compound; symmetry; functional; result
CeCl₆Sn; #163; r²SCAN+rVV10; "minimum Ce–Cl interatomic distance 2.64 Å; minimum Sn–Cl interatomic distance 2.77 Å"
GeNbTa; #69; DFT-r2SCAN; "smallest germanium–germanium separation d_min 2.64 Å; minimum Ta–Ge interatomic distance 2.67 Å; minimum Nb–Ge interatomic distance 2.68 Å"
Cs4BeBi2; R-3m; r²SCAN+rVV10; "minimum Be–Bi interatomic distance 2.34 Å; minimum Cs–Be interatomic distance 3.83 Å; minimum Cs–Bi interatomic distance 3.84 Å"
Cu₃PTe₄; #31; r²SCAN+rVV10; "minimum Cu–Te interatomic distance 2.51 Å; minimum P–Te interatomic distance 2.51 Å"
F₃Mn₂O; #62; r²SCAN+U; "minimum Mn–O interatomic distance 1.87 Å; minimum Mn–F interatomic distance 1.99 Å"
La3In; I4/mmm; DFT-r2SCAN; "minimum La–In interatomic distance 3.53 Å; smallest lanthanum–lanthanum separation d_min 3.53 Å"
CsF₆NiPb; #149; r²SCAN+U; "minimum Ni–F interatomic distance 2.01 Å; minimum Pb–F interatomic distance 2.26 Å; minimum Cs–F interatomic distance 3.01 Å"
BaBr₆Cs₂Sr; #14; r²SCAN+rVV10; "minimum Sr–Br interatomic distance 3.01 Å; minimum Ba–Br interatomic distance 3.16 Å; minimum Cs–Br interatomic distance 3.60 Å"
Tl3Np2PuSe6; C2/m; r²SCAN+rVV10; "minimum Np–Se interatomic distance 2.93 Å; minimum Pu–Se interatomic distance 2.93 Å; minimum Tl–Se interatomic distance 3.30 Å"
Ti5MnSb2; I4/mcm; DFT-r2SCAN; "smallest manganese–manganese separation d_min 2.58 Å; smallest titanium–titanium separation d_min 2.58 Å; minimum Ti–Mn interatomic distance 2.63 Å; minimum Ti–Sb interatomic distance 2.74 Å"
NH₄Te₂·NH₃; #1; r²SCAN+rVV10; "minimum N–H interatomic distance 1.02 Å; minimum H–Te interatomic distance 2.78 Å; smallest tellurium–tellurium separation d_min 2.81 Å"
CaMgSi₂O₆ (calcium magnesium metasilicate); #15; DFT-r2SCAN; "minimum Si–O interatomic distance 1.60 Å; minimum Mg–O interatomic distance 1.96 Å; minimum Ca–O interatomic distance 2.24 Å"
BaCrIO₆; #149; DFT-r2SCAN; "minimum I–O interatomic distance 1.90 Å; minimum Cr–O interatomic distance 1.99 Å; minimum Ba–O interatomic distance 2.69 Å"
CuGa₂LaMg; #119; DFT-r2SCAN; "smallest gallium–gallium separation d_min 2.49 Å; minimum Cu–Ga interatomic distance 2.62 Å; minimum Mg–Ga interatomic distance 2.62 Å; minimum La–Ga interatomic distance 3.30 Å"
Rb2La2US6; C2/m; r²SCAN+rVV10; "minimum U–S interatomic distance 2.71 Å; minimum La–S interatomic distance 2.88 Å; minimum Rb–S interatomic distance 3.36 Å"
ClO₂F (chloryl fluoride); #9; r²SCAN+rVV10; "minimum Cl–O interatomic distance 1.43 Å; minimum Cl–F interatomic distance 1.75 Å"